First-principles data

r²SCAN predicts that interstitial B in α-quartz SiO2 (space group P3221) (in its lowest form at each charge) (remark: not checked against measurements) has a lowest diagonal component of the elastic dipole tensor in its principal axes, for charge state +1 and a Fermi level at the valence band edge (positive if it swells the crystal) of -9.9 eV, an intermediate principal value of the elastic dipole tensor (positive = expansive) for charge state +1, Fermi level at the VBM of 2.9 eV and a most positive principal value of the elastic dipole tensor for charge state +1, Fermi level pinned at the VBM (positive for an expansive defect) of 21.4 eV.
r²SCAN predicts that a He_i center in B4 ZnO (in the lowest form on its migration path) (remark: not checked against measurements) has a P_min (q = 0), lowest principal value of the elastic dipole tensor P_ij (P > 0 for expansion) of 2.0 eV, a second-largest principal component of the elastic dipole tensor for charge state 0 (positive if the defect expands the lattice) of 3.4 eV and a largest eigenvalue of the defect force-dipole tensor at charge 0 (positive when the defect expands the lattice) of 3.4 eV.
RPBE gives a Cu_Co center in hcp Co (space group P6_3/mmc, No. 194) (remark: this method missed its lab check) an algebraically smallest eigenvalue of P_ij, the elastic dipole tensor (positive if the crystal expands) of 1.3 eV, an intermediate eigenvalue of the elastic dipole tensor (positive for lattice expansion) of 1.3 eV and a largest principal value of the elastic dipole tensor (positive for lattice expansion) of 1.5 eV.
DD-r2SCAN gives the (O_C–As_Si) defect complex in 4H-SiC (space group P6_3mc, No. 186) (in its lowest form at each charge) (remark: the pair may not be bound; not checked against measurements) a lowest diagonal component of the elastic dipole tensor in its principal axes, for charge state +3 and a Fermi level at the valence band edge (positive if it swells the crystal) of -2.4 eV, an intermediate principal value of the elastic dipole tensor (positive = expansive) for charge state +3, Fermi level at the VBM of 4.9 eV and a most positive principal value of the elastic dipole tensor for charge state +3, Fermi level pinned at the VBM (positive for an expansive defect) of 4.9 eV.
GGA-PBEsol predicts that Cu on Au's site next to a vacancy of Au in Au (space group Fm-3m) (in the lowest form on its migration path) (remark: a rival form or path lies close; this method missed its lab check) has an algebraically smallest eigenvalue of P_ij, the elastic dipole tensor (positive if the crystal expands) of -12.6 eV, an intermediate eigenvalue of the elastic dipole tensor (positive for lattice expansion) of -12.5 eV and a largest principal value of the elastic dipole tensor (positive for lattice expansion) of -12.5 eV.
HSE predicts that the (H_i–C_O) defect complex in alpha-Al2O3 (space group R-3c, No. 167) (in its lowest form at each charge) (remark: not checked against measurements) has a lowest diagonal component of the elastic dipole tensor in its principal axes, for charge state -1 and a Fermi level at the valence band edge (positive if it swells the crystal) of 6.7 eV, an intermediate principal value of the elastic dipole tensor (positive = expansive) for charge state -1, Fermi level at the VBM of 15.3 eV and a most positive principal value of the elastic dipole tensor for charge state -1, Fermi level pinned at the VBM (positive for an expansive defect) of 17.5 eV.
DD-r2SCAN predicts that the (O_N–Hf_Al) defect complex in 2H-AlN (in its lowest form at each charge) (remark: not checked against measurements) has a lowest diagonal component of the elastic dipole tensor in its principal axes, for charge state -1 and a Fermi level at the valence band edge (positive if it swells the crystal) of 9.6 eV, an intermediate principal value of the elastic dipole tensor (positive = expansive) for charge state -1, Fermi level at the VBM of 22.3 eV and a most positive principal value of the elastic dipole tensor for charge state -1, Fermi level pinned at the VBM (positive for an expansive defect) of 22.5 eV.
r²SCAN gives a Sn_Ga center in ZnGaInO4 (space group P2/m, No. 10) (with its cations ordered, in its lowest form at each charge) (remark: not checked against measurements) a lowest diagonal component of the elastic dipole tensor in its principal axes, for charge state +1 and a Fermi level at the valence band edge (positive if it swells the crystal) of 7.6 eV, an intermediate principal value of the elastic dipole tensor (positive = expansive) for charge state +1, Fermi level at the VBM of 8.9 eV and a most positive principal value of the elastic dipole tensor for charge state +1, Fermi level pinned at the VBM (positive for an expansive defect) of 13.6 eV.